Q: What does HSE06-D3(BJ)//r²SCAN+rVV10 with a ωB97M-V cluster correction give for the etch step (*Si)SiH3 + *Si-H → *Si-*Si + SiH4(g) (SiH4 leaving, with a neighbour's H; once the site has reacted with 2 H2) on H-covered Si(110) with one adatom bound to each topmost Si (1.25 nm² cell) (remark: not checked against measurements; may include the relief of strain in an etched pit)?
A: The ΔE to the adsorbed products, before desorption is 0.10 eV.

Task: estimate the HSE06 result for the Ga_Al centre near the interface of Al2O3-capped Al0.25Ga0.75N(0001) (0.9 Å into the amorphous Al2O3 from interface 2, the N face, (000-1), of Al0.25Ga0.75N against Al2O3, at a site bonded to 1 N + 3 O) (remark: one site in one model; one charge is only metastable; the glass itself may hold the carrier; this method missed its lab check).
Answer: trap energy ET − EV for the +1/0 transition, with respect to the Al0.25Ga0.75N valence band -0.41 eV, trap depth below the Al0.25Ga0.75N conduction band edge, +1/0 transition 4.12 eV, (+1/0) charge transition level above the VBM of amorphous Al2O3 0.54 eV and EC − Et (+1/0, a-Al2O3) 4.89 eV

Task: estimate the r²SCAN+rVV10 on rescaled r²SCAN geometries result for interstitial I in TaN (space group P-6m2) (I takes a site of N and pushes that atom out, under 1 bar each of HI and H2, if no compound forms) (remark: not checked against measurements; the small cell strains the interstitial, raising its energy).
Answer: log₁₀ solubility of I (I/host atomic ratio) at 100 °C -223.0, log₁₀ solubility of I (I/host atomic ratio) at 400 °C -126.2 and log₁₀ solubility of I (I/host atomic ratio) at 800 °C -81.2

Task: estimate the rev-vdW-DF2 result for the C/Mo(100) penetration TS (1.3 C atoms/nm², between its most stable site on the surface and that up to 2.15 Å deep).
Answer: vertical offset of C above the highest atoms of the clean substrate -2.08 Å, distance from the carbon atom to its nearest molybdenum neighbor 1.98 Å and atoms-in-molecules (AIM) charge of carbon -1.16 e

Q: What does ωB97M-V/SMD//B3LYP-D4 with no outer waters give for [Hf(H3SiO4)(OH)2(H2O)3]+ in water (distorted octahedral, singlet, ligand bound by 1 O, protonated at O ×3; ligand, in any protonation state: silicate)?
A: The Hf charge in Knizia's intrinsic atomic orbital scheme is 1.76 e, the intrinsic atomic orbital (IAO) charge of the H3SiO4 ligand is -0.46 e, the average net charge per OH⁻ ligand from IAO population analysis is -0.43 e, the IAO group charge averaged over the water ligands is 0.19 e and the most positive H atomic charge (IAO) is 0.449 e.

Q: What does HSE06 on r²SCAN+rVV10 geometries give for a WSe2 stack of 6 layers with layer stacking AbA BcB CaC AbA BcB AbA, sites lettered from the bottom (sites lettered from the bottom, anions in capitals) (remark: not checked against measurements)?
A: The site-averaged electrostatic potential difference φ_2 − φ_1 (layers indexed bottom to top) is -37.1 mV, the site-averaged electrostatic potential difference φ_3 − φ_2 (layers indexed bottom to top) is -45.9 mV, the site-averaged electrostatic potential difference φ_4 − φ_3 (layers indexed bottom to top) is -46.1 mV, the site-averaged electrostatic potential difference φ_5 − φ_4 (layers indexed bottom to top) is -45.2 mV and the site-averaged electrostatic potential difference φ_6 − φ_5 (layers indexed bottom to top) is 36.0 mV.

Q: What does transition-state theory on HSE06-D3(BJ)//r²SCAN+rVV10 with a ωB97M-V cluster correction give for the reaction C2H4(g) → C2H4* (addition to dangling bonds; one C atom bonds to each site) at the two atoms of one dimer (bare Ge and bare Ge) on otherwise Cl-covered Ge(001) with a (2×1) reconstruction (2.56 nm² cell) (remark: r2SCAN+rVV10 missed its lab check on barriers)?
A: The lg(r/s⁻¹) per free surface site, gas → TS, 1 Torr, 400 °C is 4.7, the lg(r/s⁻¹) per free surface site, gas → TS, 1 Torr, 500 °C is 4.3, the log10 of the rate constant in s⁻¹ from the adsorbed state at 300 °C is 7.5, the log10 of the rate constant in s⁻¹ from the adsorbed state at 400 °C is 8.2 and the log10 of the rate constant in s⁻¹ from the adsorbed state at 500 °C is 8.7.

Q: What does LAK with a full core hole on r²SCAN geometries give for an O atom (neighbours Ga at 1.84 Å (which has 4 O), Ga at 1.86 Å (4 O), Zn at 1.98 Å (4 O)) in amorphous oxide of Ga and Zn in the atomic ratio 1:1 (defect-free, quenched sample 7, 1 eV broadening, energy scale calibrated to ZnO's measured peak) (remark: not checked against measurements; a learned potential made the glass)?
A: The oxygen K-edge photoabsorption cross section at peak 1 of 2 is 1.11 Mb and the oxygen K-edge photoabsorption cross section at peak 2 of 2 is 1.22 Mb.

Q: What does r²SCAN+rVV10 give for a slab model of the orthorhombic Pbcn Hf0.5Zr0.5O2 (111) surface (free-standing, 5 cation layers) (indexed on a 4.9 × 5.7 × 5.2 Å cell, Hf and Zr in alternate planes, with 2 × (O replaced by NH) on each face per 48 Å² cell) (remark: not checked against measurements; it may have no barrier to the lower form; only metastable)?
A: The σ_surf along the 7.18 Å cell vector (tension-positive convention) is 1.40 N/m, the diagonal component of the surface stress tensor perpendicular to the 7.18 Å lattice vector (tension taken as positive) is 1.57 N/m and the absolute value of the shear surface stress τxy with x parallel to the 7.18 Å lattice vector is 0.21 N/m.

Task: estimate the r²SCAN result for interstitial Ru in Ni2Si (space group Pnma) (remark: not checked against measurements; it pushes an atom of Ni off its site).
Answer: solution energy of Ru relative to bulk Ru 3.13 eV

Task: estimate the r²SCAN result for an O atom (bonded to 2 In and 2 Zn at 1.99 to 2.22 Å) in amorphous oxide of In and Zn in the atomic ratio 1:2 (defect-free, quenched sample 5) (remark: such values missed their lab check; a learned potential made the glass).
Answer: C_Q(¹⁷O) 2.62 MHz and η (EFG) 0.22

Q: What does HSE06 on r²SCAN geometries give for the arsenic recoil atom in cubic Al1 As1 (space group F-43m) (bonded to 4 Al, 144-atom cell at 0 K, kicked along [-0.2 -1 -0.57], 29° from pointing at a bonded neighbour, on a line that passes 1.2 Å from the Al atom 2.1 Å ahead, one trajectory after a recoil of 29.7 eV) (remark: not checked against measurements)?
A: The stored energy of the relaxed damage is 11.13 eV.

Task: estimate the HSE06 on r²SCAN geometries result for an In atom (bonded to 6 O; 3.94 Å from the defect) at two interstitial H from a split H2 (charge 0; as one H on metal and a hydroxyl; the metals nearest to either H are In at 1.8 Å, Ga at 2.6 Å, In at 2.7 Å, In at 2.7 Å and In at 2.8 Å) in amorphous In-Ga oxide (In:Ga = 2:1) (remark: such values missed their lab check, which had only other elements; a learned potential made the glass).
Answer: quadrupole coupling constant C_Q of ¹¹⁵In 250 MHz

Q: What does LAK on r²SCAN geometries give for an O atom (bonded to 4 Zn; 2.99 Å from the defect) at an O vacancy holding two H (charge 0; as two H on metals; the missing O was bonded to 1 Ga and 3 Zn; nearest metals Ga at 1.8 Å, Zn at 2.1 Å, Zn at 2.2 Å, Zn at 3.1 Å and Zn at 3.2 Å) in amorphous oxide of Ga and Zn in the atomic ratio 1:2 (remark: such values missed their lab check; a learned potential made the glass; includes a lasting rearrangement of the glass)?
A: The C_Q(¹⁷O) is 1.18 MHz.

Task: estimate the HSE06 result for a C dangling bond (backed by three Si, a C adatom over a second-layer C) with added H near the interface of nitrided SiO2 on the polar faces of 4H-SiC (0.4 Å into the amorphous SiO2 from interface 1, the Si face, (0001), of 4H-SiC against nitrided SiO2) (remark: one site in one model).
Answer: net magnetic moment (spin only) in charge state 0 0.00 Bohr magnetons

Task: estimate the r²SCAN result for a Ga atom (bonded to 4 O; 3.64 Å from the defect) at interstitial H (charge -1; as a hydroxyl; nearest metals Ga at 2.5 Å, Zn at 2.5 Å, Zn at 2.6 Å, Ga at 2.7 Å and In at 2.9 Å) in a-InGaZnO (In:Ga:Zn = 1:3:2) (remark: such values missed their lab check; a learned potential made the glass; metals trap two of the electrons, and in HSE06 such forms are almost never as stable as charge +1; includes a lasting rearrangement of the glass; the sign means little, as η is near 1).
Answer: gallium-71 quadrupolar coupling C_Q -19.6 MHz and η (EFG) 0.90

Task: estimate the ωB97M-V//ωB97X-D3(BJ) result for gaseous Mn(CO)2(NCMe) (name: (acetonitrile)dicarbonylmanganese) (remark: not checked against measurements; spin-contaminated; a ground state's spin is unsure).
Answer: electron affinity E(optimized neutral) − E(optimized anion) 1.31 eV

Task: estimate the optB88-vdW//rev-vdW-DF2 result for the reaction Hf(NH3)Cp2* → HfCp2* + NH3* on Hf/N-terminated HfN(100) (remark: this method puts whole depositions too far uphill).
Answer: reaction energy at infinite separation of the adsorbed species -0.31 eV

Task: estimate the HISS result for W_Hf-Si_Hf in monoclinic HfO2 (net spin 1 μB at charge +3 and 0 μB at charge +2) (remark: the same atoms are lower as another defect; such values missed their lab check).
Answer: Franck–Condon relaxation energy in charge state +3 after a vertical transition from charge state +2 1.33 eV, Huang–Rhys factor S for relaxation in charge state +3 from the geometry of charge state +2 42, effective mode energy in charge state +3, one-dimensional +3/+2 configuration coordinate 28 meV, Franck–Condon relaxation energy in charge state +2 after a vertical transition from charge state +3 1.54 eV, Huang–Rhys factor S for relaxation in charge state +2 from the geometry of charge state +3 45 and effective mode energy in charge state +2, one-dimensional +3/+2 configuration coordinate 30 meV

Task: estimate the r²SCAN+rVV10 result for rock salt ZnS with Cd on 50% of the cation sites (stress-free, one quasi-random Zn24Cd24S48 cell) (remark: the same calculation in HSE06 missed its lab check).
Answer: theoretical band-gap energy (counting any defect levels) 1.49 eV

Task: estimate the HSE06 result for N on O's site next to N on O's site in Si2N2O (space group Cmc21) (charge -1, spin 1/2, about Cs symmetry, nucleus: Si with 1 O at 1.62 Å and 3 N at 1.72 to 1.73 Å, 3.14 Å from the atom with the most spin, mean of 2 alike) (remark: this charge is never the stable one).
Answer: net spin within the atom's Voronoi cell 0.000 electrons

Q: What does CCSD(T)//ωB97X-D3(BJ) give for the gas-phase silylation reaction ReF6 + Si2H6 → Re(SiH3)F5 + SiH3F (remark: not checked against measurements; strong spin-orbit coupling is left out)?
A: The reaction enthalpy ΔHr (298 K) is -92.8 kJ mol⁻¹.

Task: estimate the B2GP-PLYP-D3(BJ)//ωB97X-D3(BJ) result for gaseous VCl3(NHtBu)⁻ (triplet, anion of: (tert-butylamido)trichlorovanadium) (remark: the singlet is spin-contaminated, so the true gap is probably about twice this).
Answer: singlet–triplet electronic energy gap (ES − ET) 0.57 eV

Task: estimate the r²SCAN on HSE06 geometries result for Sc_Si-Sc_Si in 4H-SiC (space group P6_3mc) (4H polytype, charge -1, spin 1/2, on the quasi-cubic site of Si and the quasi-cubic site of Si, about C1 symmetry, nucleus: C with 4 Si at 1.89 to 1.92 Å, 3.02 Å from the atom with the most spin) (remark: in a test radical the isotropic part was over 25% off the all-electron value).
Answer: ¹³C isotropic hyperfine parameter a_iso 10.6 MHz and dipolar part of the ¹³C hyperfine interaction, (A∥ − A_iso)/2 3.91 MHz